{"compound": "charge-compensated La/Si co-doped polar orthorhombic HfO2 (Pca2_1) with La on 12.5% and Si on 6.25% of cation sites and vacancies on 3.12% of O sites", "system": "zero pressure, one Hf26La4Si2O62 SQS", "method": "LDA", "remark": "not checked against measurements", "mean electronic dielectric constant": 4.97}